{"formula": "Co4PtPd2Ni3", "sg": "P4mm", "case": "at 20 GPa", "xc": "v2-sregTM", "density of states within about 0.2 eV of the Fermi level [states/eV per atom]": 0.961, "spin polarisation near the Fermi level [%]": -63.97, "largest spin moment on one atom [μB]": 1.822}
{"formula": "Ba3RuO5", "sg": "Immm", "xc": "PBEsol", "density of states within about 0.2 eV of the Fermi level [states/eV per atom]": 0.395, "spin polarisation near the Fermi level [%]": -33.23, "largest spin moment on one atom [μB]": 0.399}
{"formula": "TaCo4Cu", "sg": "F-43m", "case": "+4.5% biaxial strain in (001), no Poisson relaxation", "xc": "LDA", "density of states within about 0.2 eV of the Fermi level [states/eV per atom]": 1.472, "spin polarisation near the Fermi level [%]": -57.29, "largest spin moment on one atom [μB]": 0.994}
{"formula": "Pt2Ni3Pb4", "sg": "P3m1", "xc": "r2SCAN+SOC", "density of states within about 0.2 eV of the Fermi level [states/eV per atom]": 0.515}